Relaxed structures from a DFT study of the gas-phase ligand exchange RuHF4 + BH3 → RuH2F3 + BH2F

They can include metastable forms and fragments. Learned potentials proposed many of the starting structures.

The products' complex (1 B, 4 F, 4 H and 1 Ru atoms, quartet), relaxed in ωB97X-D3(BJ):
10
pbc="F F F"
Ru 0.829 0.516 -0.501
F 1.679 2.048 -0.076
F -0.435 0.52 1.107
F -0.411 -1.113 -0.527
F 1.706 0.111 -2.024
H -0.509 1.197 -1.202
B -1.214 -0.758 0.738
H -2.321 -0.443 0.407
H -1 -1.589 1.571
H 1.676 -0.49 0.508

The reactants' complex (1 B, 4 F, 4 H and 1 Ru atoms, quartet), relaxed in ωB97X-D3(BJ):
10
pbc="F F F"
Ru 0.814 1.104 -0.545
F 1.181 2.891 -0.844
F -0.947 1.403 -0.026
F 0.268 -1.035 -0.288
F 2.382 0.487 -1.272
H 1.352 1.118 0.888
B -0.861 -1.568 0.316
H -1.902 -0.841 0.133
H -0.961 -2.748 0.398
H -1.326 -0.811 1.239

An intermediate (1 B, 4 F, 4 H and 1 Ru atoms, quartet), relaxed in ωB97X-D3(BJ):
10
pbc="F F F"
Ru -0.148 0.354 0.893
F 1.084 1.657 0.537
F -1.113 1.483 1.93
F -1.341 -1.002 1.181
F 0.96 -0.932 -0.245
H 0.773 -0.212 2.032
B 0.172 -0.51 -1.446
H 0.845 0.152 -2.181
H -0.56 -1.387 -1.801
H -0.672 0.396 -0.901
